Calculated properties

Crystal; Case; Functional; Remark; Energy change of the surface reaction, each species adsorbed on its own [eV]
the reaction hfac* → CF3C(O)CC(CF3)O* + H* on Ir(211); hfac: hexafluoroacetylacetonate; optB88-vdW//rev-vdW-DF2; not checked against measurements; -0.25
*Ru(C2H5) → *Ru(CH3CH) + *H over Ru(10-15); -; rev-vdW-DF2; this method puts whole depositions too far uphill; -0.27